Computed values

formula & system & method & remark & result \\
\hline
methylated amorphous SiO2 (a model of SiOCH), with 2.8 Si-CH3 and 1.4 OH per nm² & reaction O-H* + Mo(C6H6)2 → O-Mo(C6H6)(C6H6·H)*, 1.45 nm² cell & optB88-vdW//r2SCAN+rVV10 & r2SCAN+rVV10 missed its lab check on barriers; a lower path may exist; one patch of a glass that a learned potential made; the slab may have a lower form & surface reaction barrier starting from the adsorbed state 1.36 eV \\
Si(100)-(2×1):H with one H on each dimer atom & etch step (*Ge)2(*SiH)SiF + HF(g) → (*Ge)2SiF2 + *SiH2 (HF breaking the Si-Si dimer bond; Ge in place of two of the site's Si neighbours), surface area of 1.18 nm² per cell & r2SCAN+rVV10 & this method missed its lab check on barriers & E(TS) − E(adsorbed state) 1.47 eV; transition state energy with respect to the separated reactants 1.10 eV; backward reaction barrier 2.69 eV \\